Computed values

r2SCAN+rVV10 predicts that CaAl4Te7 (Pmn21) has a bulk modulus K of 19 GPa.